Compound  Space group  Functional  Result
YRhH6  R-3m  r2SCAN shifted to the HSE06 gap  ordinary refractive index at 589 nm 2.80; refractive index along the c axis at 589 nm 2.97
monoclinic InMnTlCl4  P2_1/m  r2SCAN+U+rVV10 shifted to the HSE06 gap  refractive index along the b axis at 589 nm 2.02; refractive index at 589 nm nearly normal to the bc plane 2.06; 589 nm refractive index for polarization 8° off the c-axis 2.11